Calculations on Hg3SeTe2 (I-4m2, No. 119) (ε_[100] = -0.75%, uniaxial) with PET-OMAD-S (machine-learned potential) yield a ΔE vs. the undeformed cell of 0.199 meV/atom and a uniaxial stress (+ tensile, − compressive) of -0.273 GPa.
Calculations on MgHg4S4Se (R3m, No. 160) (+1.6% (0001) biaxial strain) with PBEsol yield a ΔE vs. the undeformed cell of 3.815 meV/atom and a mean in-plane stress σ_∥ (positive = tensile) of 1.495 GPa.
Calculations on the rubidium gold chloride Rb2AuCl (Cmcm, No. 63) (ε_[010] = +1.2%, uniaxial) with TM yield a ΔE vs. the undeformed cell of 0.376 meV/atom and a uniaxial stress (+ tensile, − compressive) of 0.312 GPa.
With PET-OMat-S (machine-learned potential), we obtain for the strontium aluminum carbide SrAl2C2 (P-3m1, No. 164) (+1% (0001) biaxial strain) a ΔE vs. the undeformed cell of 2.416 meV/atom and a mean in-plane stress σ_∥ (positive = tensile) of 2.591 GPa.